DFT results

When Si-substituted AlSb (F-43m, Sb-site dopant fraction 6.25%, dopant concentration 1.1×10²¹ cm⁻³) (periodic array of neutral dopants, at the undoped r2SCAN+rVV10 lattice, no spin-orbit coupling) is calculated with HSE06 on r²SCAN geometries (remark: not checked against measurements), the hole–dopant scattering potential (rms matrix element × cell volume) for states 0.72 Å⁻¹ apart and 0.22 eV from the band edge is 30 eV Å³.
We ran TASK on r²SCAN geometries on P-4m2 InAlP2 with 6.8×10²⁰ Be atoms/cm³ occupying 6.25% of the In positions (ordered alloy, periodic array of neutral dopants, at the undoped r2SCAN lattice, no spin-orbit coupling) (remark: not checked against measurements) and found that its hole–dopant scattering potential (rms matrix element × cell volume) for states 0.55 Å⁻¹ apart and 0.19 eV from the band edge is 23 eV Å³.
When AlSb (F-43m) with Ge replacing 1.56% of the Sb atoms (2.7×10²⁰ cm⁻³) (periodic array of neutral dopants, at the undoped r2SCAN+rVV10 lattice, no spin-orbit coupling) is calculated with TASK on r²SCAN geometries (remark: not checked against measurements), the hole–dopant scattering potential (rms matrix element × cell volume) for states 0.44 Å⁻¹ apart and 0.16 eV from the band edge is 42 eV Å³.